First-principles data

| Crystal | Space group | System | Theory | Remark | Result | lab value |
|---|---|---|---|---|---|---|
| BaPdGe2 | Pmmn, #59 | - | r2SCAN+rVV10 | - | ρ 6.78 g/cm^3; E_compound − E_competing phases 15 meV per atom; crystal binding energy relative to isolated atoms 4.37 eV/atom; Fermi-level density of states 0.30 per eV per atom | - |
| CaCo2O4 | I41/a | - | r2SCAN+U+rVV10 | - | four-phonon contribution to the total scattering rate of heat-carrying phonons at 300 K (BTE, r2SCAN+U) 4.8 %; Λ50 (r2SCAN+U phonon BTE, 300 K) 21.3 nm; κL enhancement in the isotopically pure crystal at 300 K (r2SCAN+U+vdW) 0.22 % | - |
| Mg3Hg2Se5(100) surface | Imm2, #44 | - | r2SCAN | - | surface energy σ 0.4 J m-2 | - |
| YbAgS2 | I41/amd | - | r2SCAN | the magnetic order is undecided | magnetization M 0.2 μ_B/atom | - |
| Al2Si2O7 | C2/m, #12 | - | HSE06 | - | calculated bandgap 7.3 eV | - |
| TlPt2S3 | P-3m1, #164 | - | r2SCAN | - | rigidity modulus 21 GPa; Young modulus 52 GPa | - |
| Mn2CrSbO6 | R3, #146 | temperature: 300, mass of: Mn, mass: 220.0 | Boltzmann equation in the hybrid HSE06, with Mn's mass set to 220 | - | average fractional linewidth Γ/ω at T = 300 K from the HSE06 phonon BTE with a fictitious mass for one atomic species 1.46 %; relative coherence contribution to the lattice thermal conductivity at 300 K (BTE, HSE06, mass of one element modified) 2.69 %; Γ_4ph/Γ_total of heat-carrying modes (300 K, BTE, HSE06, modified mass for one element) 13.2 %; phonon mean free path at 50% cumulative lattice thermal conductivity at 300 K (BTE, HSE06, one element's mass changed) 96.5 nm | - |
| 3C-GaP | - | - | HSEsol | - | static dielectric constant 11 | static permittivity = 11.1 (zincblende, 300 K) |
| Th2Ge(312) surface | I4/mcm, #140 | - | r2SCAN | - | surface energy σ 1.4 J m-2 | - |
| Na2GeO3 | Cmc21, #36 | - | Meep, on r2SCAN with the gap of HSE06 | - | WGP extinction ratio at 193 nm 5.8 dB; wire-grid polarizer transmittance at 193 nm 66 % | - |
| Ca2ScRuO6 | P21/c, #14 | - | r2SCAN | - | atomic volume 12 Å^3/atom | - |
| Tb3Pt4Ga7 | C2/m, #12 | - | r2SCAN | - | photon-energy span of the hyperbolic band 0.00 eV; chroma 4; L* 82; CIELAB a* -1; b* (yellowness/blueness) 4; minimum principal-axis plasma energy ħω_p,min 2.62 eV | - |
| ZnBeTe2 | I-42d, #122 | - | r2SCAN | - | formation energy -0.5 eV/atom | - |
| Pd3Pt2 | I4/mmm | (001) surface | PBEsol | - | surface energy σ 1.9 J m-2 | - |
| BeAl2SiN4 | Pc, #7 | - | r2SCAN+rVV10 | - | atomic volume 9 Å^3/atom | - |
| MgBe13 | Fm-3c, #226 | - | the RPA on the rivals' mixture (on r2SCAN's orbitals) | - | ΔE_RPA relative to the competing phase mixture -3 meV per atom | - |